According to DFT (PBEsol), PtSi (P6_3/mmc, No. 194) (remark: doubtful: it includes the strain energy of another functional's geometry) has a relative energy vs. the Pnma polymorph of 121.8 meV per atom.

At the SevenNet-l3i5 (machine-learned potential) level, Mg2SiO4 (Pbam, No. 55) shows a relative energy vs. the Pnma polymorph of 167.5 meV per atom.

According to rev-vdW-DF2, GeF2 (P4_2/mnm, No. 136) has a relative energy vs. the Pnma polymorph of 126.1 meV per atom.

According to DFT-LDA, NiSi (Fm-3m, No. 225) (remark: doubtful: it includes the strain energy of another functional's geometry) has a relative energy vs. the Pnma polymorph of 561.6 meV per atom.